Calculated properties

Cu5FeO8 (F-43m) was studied in r²SCAN+U, where its average Cu Bader charge equals 1.31 e, its average Fe Bader charge equals 1.85 e and its average O Bader charge equals -1.05 e.
Experiment gives Ti2N (P42/mnm) a density of 4.913 g/cm³ (X-ray density). Ti2N (R-3m) was studied in r2SCAN, where its shear modulus G equals 81.4 GPa, its E-modulus equals 212 GPa, its Poisson's coefficient ν equals 0.30, its crystal density equals 4.87 g cm⁻³, its bulk modulus −V(∂P/∂V) equals 178 GPa and its universal elastic anisotropy (A_U) equals 2.2.
Bi2O(SO4)2 (P-1) was studied in r²SCAN + SOC, where its hole-band spin splitting equals 0.00 meV, its coefficient α of the SOC-induced valence-band spin splitting equals 0.00 eV Å, its energy separation of the spin-split conduction bands equals 0.00 meV and its CB spin-splitting coefficient α equals 0.00 eV Å.
C12H20Cl2N2O2Pd (P2_1) was studied in r²SCAN+rVV10 shifted to the HSE06 gap, where its long-wavelength index of refraction equals 1.71, its high-frequency dielectric constant ε_∞ equals 2.93, its real part of the complex refractive index at 589 nm equals 1.75, its birefringence in the long-wavelength limit equals 0.117, its birefringence at 589 nm equals 0.139 and its Abbe number V_d equals 23.
Within r2SCAN, NiAlP (F-43m) is found to have a DOS at E_F of 0.16 per eV per atom.
V2Mo4Al3C3 (C2/c) was studied in r2SCAN, where its Fermi-level DOS projected onto V 3d orbitals (per eV per V atom) equals 1.44, its Fermi-level DOS projected onto Mo 4d orbitals (per eV per Mo atom) equals 1.16, its Fermi-level DOS projected onto Al 3p orbitals (per eV per Al atom) equals 0.11 and its Fermi-level DOS projected onto C 2p orbitals (per eV per C atom) equals 0.059.
Dy5Si3C (P6_3/mcm) was studied in r2SCAN, where its 400–700 nm absorption cross section per volume of a sphere in water in the small-particle limit equals 16 μm²/μm³ and its 700–1350 nm absorption cross section per volume of a sphere in water in the small-particle limit equals 6.6 μm²/μm³.
Within r²SCAN+rVV10 shifted to the HSE06 gap, C14H12CoN8 (P-1) is found to have a long-wavelength index of refraction of 1.91, a high-frequency dielectric constant ε_∞ of 3.65, a real part of the complex refractive index at 589 nm of 1.98, a birefringence in the long-wavelength limit of 0.529, a birefringence at 589 nm of 0.591 and an Abbe number V_d of 16.